Computed values

[transition-state theory on ωB97M-V//r²SCAN+rVV10] methyl-modified amorphous SiO2 (SiOCH surrogate, 2.8 Si-CH3 and 1.4 OH groups/nm²) with O-H* converted to O-MoOF3* by MoOF4 through HF elimination, reaction MoOF3* + H2 → MoHF3(OH)*, 1.45 nm² slab cell, gas phase at 10 Pa (remark: not checked against measurements; one patch of a glass that a learned potential made; the adsorbed and transition states count from slightly different forms of the surface; the product can fall back, so it assumes a further step that takes 1 s; the reference surface relaxed to a lower form; the slab may have a lower form; with estimated vibrations): lg(r_net / s⁻¹) per site, competing pathways excluded, T = 150 °C = -24.8, lg(r_net / s⁻¹) per site, competing pathways excluded, T = 250 °C = -21.9, lg(r_net / s⁻¹) per site, competing pathways excluded, T = 350 °C = -20.2, lg(r_net / s⁻¹) per site, competing pathways excluded, T = 450 °C = -19.1